Calculated properties

| Crystal | Case | Theory | Remark | Result |
|---|---|---|---|---|
| reaction Ru(dmbd)* + O* → Ru(CH3C(CH)C(CH2)CH3)* + OH* on Ru(10-11) | dmbd: 2,3-dimethylbutadiene | harmonic transition-state theory on RPBE//rev-vdW-DF2 | - | log10 of the forward rate constant in s⁻¹ (200 °C, per site at unit coverages) 1.1; log10 of the forward rate constant in s⁻¹ (300 °C, per site at unit coverages) 3.3; log10 of the forward rate constant in s⁻¹ (400 °C, per site at unit coverages) 4.8; log10 of the backward rate constant in s⁻¹ (300 °C, per site at unit coverages) 5.5 |
| surface reaction SiH2F_ads → SiH2_ads + F_ads on single-crystal Rh(211) | - | harmonic transition-state theory on RPBE//rev-vdW-DF2 | a bond is so stretched that an adsorbate may be little more than its pieces; only an estimate, as no saddle converged | log10 of the forward rate constant in s⁻¹ (200 °C) -0.4; log10 of the forward rate constant in s⁻¹ (300 °C) 1.8; log10 of the forward rate constant in s⁻¹ (400 °C) 3.4 |
| elementary step Al(CH3CH(CH2)CH3)(acac)_ad → Al(acac)_ad + CH3CH(CH2)CH3_ad on the Al/Ni-terminated (110) face of NiAl | acac: acetylacetonate | harmonic transition-state theory on optB88-vdW//rev-vdW-DF2 | the same calculation in rev-vdW-DF2 missed its lab check on barriers | log10 of the forward rate constant in s⁻¹ (200 °C) 2.3; log10 of the forward rate constant in s⁻¹ (300 °C) 4.1; log10 of the forward rate constant in s⁻¹ (400 °C) 5.4; log10 of the backward rate constant in s⁻¹ (300 °C, per site at unit coverages) 10.9 |
| decomposition of surface-bound H2O to surface-bound OH and H on Ir(111) with 9.7 coadsorbed O atoms per nm² | slab area 1.03 × 10⁻¹⁴ cm² per cell | harmonic transition-state theory on optB88-vdW//rev-vdW-DF2 | the same calculation in rev-vdW-DF2 missed its lab check on clean surfaces' barriers; the layer rearranges into a higher form than its reference, and a lower one may exist; the search may have missed a lower arrangement of the layer | log10 of the forward rate constant in s⁻¹ (200 °C) 0.1; log10 of the forward rate constant in s⁻¹ (300 °C) 2.2; log10 of the forward rate constant in s⁻¹ (400 °C) 3.7; log10 of the backward rate constant in s⁻¹ (300 °C, per site at unit coverages) 10.1; log10 of the reaction probability per collision from the gas (300 °C, if the layer doesn't block it) -11.3 |
| SiBr2N(CH3)2* dissociation to N(CH3)2* + SiBr2* on Si-terminated MoSi2(112) (tetragonal phase) | - | harmonic transition-state theory on RPBE//rev-vdW-DF2 | - | log10 of the forward rate constant in s⁻¹ (200 °C) 11.7; log10 of the forward rate constant in s⁻¹ (300 °C) 11.9; log10 of the forward rate constant in s⁻¹ (400 °C) 12.1; log10 of the backward rate constant in s⁻¹ (300 °C, per site at unit coverages) 7.8 |
| surface reaction CCCHCO_ads → CCHCC_ads + O_ads on single-crystal Cu(111) | - | harmonic transition-state theory on r²SCAN+rVV10//rev-vdW-DF2 | the same calculation in rev-vdW-DF2 missed its lab check on barriers | log10 of the forward rate constant in s⁻¹ (200 °C) -8.0; log10 of the forward rate constant in s⁻¹ (300 °C) -4.4; log10 of the forward rate constant in s⁻¹ (400 °C) -1.9; log10 of the backward rate constant in s⁻¹ (300 °C, per site at unit coverages) 3.7 |
| surface reaction CHCHO_ads → C2H2_ads + O_ads on single-crystal Pt(111) | - | harmonic transition-state theory on RPBE//rev-vdW-DF2 | - | log10 of the forward rate constant in s⁻¹ (200 °C) -7.0; log10 of the forward rate constant in s⁻¹ (300 °C) -3.6; log10 of the forward rate constant in s⁻¹ (400 °C) -1.1; log10 of the backward rate constant in s⁻¹ (300 °C, per site at unit coverages) 1.8 |
| CH2N* → HCN* + H* on the Al-terminated Al3Ta(110) surface | - | harmonic transition-state theory on rev-vdW-DF2 | this method missed its lab check on barriers | log10 of the forward rate constant in s⁻¹ (200 °C) -1.6; log10 of the forward rate constant in s⁻¹ (300 °C) 1.0; log10 of the forward rate constant in s⁻¹ (400 °C) 2.9 |
| surface reaction CH3C(CH3)N_ads → CH3C(CH2)N_ads + H_ads on single-crystal Mo(111) | - | harmonic transition-state theory on rev-vdW-DF2 | this method missed its lab check on barriers | log10 of the forward rate constant in s⁻¹ (200 °C) 9.3; log10 of the forward rate constant in s⁻¹ (300 °C) 9.9; log10 of the forward rate constant in s⁻¹ (400 °C) 10.4; log10 of the backward rate constant in s⁻¹ (300 °C, per site at unit coverages) 4.5 |
| reaction between surface-bound ScCl3 and Al that leaves ScCl2 and AlCl adsorbed on an Al3Sc(111) surface terminated by both aluminum and scandium | - | harmonic transition-state theory on optB88-vdW//rev-vdW-DF2 | the same calculation in rev-vdW-DF2 missed its lab check on barriers | log10 of the forward rate constant in s⁻¹ (200 °C, per site at unit coverages) 2.5; log10 of the forward rate constant in s⁻¹ (300 °C, per site at unit coverages) 4.3; log10 of the forward rate constant in s⁻¹ (400 °C, per site at unit coverages) 5.6; log10 of the backward rate constant in s⁻¹ (300 °C, per site at unit coverages) 10.6 |
| cleavage of CH2CN* into CH2* and CN* on δ-Ni2Si(100) terminated by Ni (axis convention b < a < c) | - | harmonic transition-state theory on r²SCAN+rVV10//rev-vdW-DF2 | the same calculation in rev-vdW-DF2 missed its lab check on barriers | log10 of the forward rate constant in s⁻¹ (200 °C) 2.3; log10 of the forward rate constant in s⁻¹ (300 °C) 4.0; log10 of the forward rate constant in s⁻¹ (400 °C) 5.3; log10 of the backward rate constant in s⁻¹ (300 °C, per site at unit coverages) 6.1 |
| splitting of surface-bound HCN into surface-bound CH and one nitrogen adatom on the nickel/silicon-terminated (010) face of NiSi (b the shortest axis, c the longest) | - | harmonic transition-state theory on r²SCAN+rVV10//rev-vdW-DF2 | the same calculation in rev-vdW-DF2 missed its lab check on barriers | log10 of the forward rate constant in s⁻¹ (200 °C) 0.4; log10 of the forward rate constant in s⁻¹ (300 °C) 2.5; log10 of the forward rate constant in s⁻¹ (400 °C) 4.1; log10 of the backward rate constant in s⁻¹ (300 °C, per site at unit coverages) -5.3; log10 of the reaction probability per collision from the gas (300 °C) 0.0 |
| reaction chain-C6* → CCCCC* + C* on Co/Si-terminated CoSi(100) | chain-C6: a chain of bare carbon atoms | harmonic transition-state theory on r²SCAN+rVV10//rev-vdW-DF2 | the same calculation in rev-vdW-DF2 missed its lab check on barriers; the barrier may be far too high, as the path may not begin at the reactant's lowest pose; the slab's lower magnetic state isn't used | log10 of the forward rate constant in s⁻¹ (200 °C) -2.6; log10 of the forward rate constant in s⁻¹ (300 °C) 0.0; log10 of the forward rate constant in s⁻¹ (400 °C) 1.8 |
| the reaction SiI2CH3* → CH3* + SiI2* on Si-terminated ZrSi2(021) (axes c < a < b) | - | harmonic transition-state theory on optB88-vdW//rev-vdW-DF2 | the same calculation in rev-vdW-DF2 missed its lab check on barriers; only an estimate, as no saddle converged | log10 of the forward rate constant in s⁻¹ (200 °C) -3.4; log10 of the forward rate constant in s⁻¹ (300 °C) -0.6; log10 of the forward rate constant in s⁻¹ (400 °C) 1.4; log10 of the backward rate constant in s⁻¹ (300 °C, per site at unit coverages) -2.7 |
| the reaction HN(CH3)2* → N(CH3)2* + H* on Al/Ir-terminated IrAl(110) | - | harmonic transition-state theory on RPBE//rev-vdW-DF2 | - | log10 of the forward rate constant in s⁻¹ (200 °C) 4.3; log10 of the forward rate constant in s⁻¹ (300 °C) 5.8; log10 of the forward rate constant in s⁻¹ (400 °C) 6.8; log10 of the backward rate constant in s⁻¹ (300 °C, per site at unit coverages) 7.7; log10 of the reaction probability per collision from the gas (300 °C) -7.8 |
| the reaction Co(CH2CHCH2)(CO)2* → Co(CO)2* + CH2CHCH2* on Co(0001) | - | harmonic transition-state theory on RPBE//rev-vdW-DF2 | - | log10 of the forward rate constant in s⁻¹ (200 °C) 5.9; log10 of the forward rate constant in s⁻¹ (300 °C) 7.1; log10 of the forward rate constant in s⁻¹ (400 °C) 7.9; log10 of the backward rate constant in s⁻¹ (300 °C, per site at unit coverages) 6.4 |